DFT results

Q: What does transition-state theory on r²SCAN+rVV10 give for the reaction [C5H9O2]* + HfCl4 → Cl* + [C5H9O2]HfCl3* at a full inhibitor layer of pivalic acid (bound by tBuCOOH → C5H9O2* + ½ H2; 3.8 per nm²), less one molecule per cell, on clean (0001) facet of Ru (at a gas pressure of 10 Pa, in a 1.57 nm² simulation cell) (remark: not checked against measurements; an upper limit; other bonds change too; with estimated vibrations)?
A: The log10 of net reaction events per site per second at 150 °C, disregarding competing reactions is 4.2, the log10 of net reaction events per site per second at 250 °C, disregarding competing reactions is 4.1 and the log10 of net reaction events per site per second at 350 °C, disregarding competing reactions is 4.1.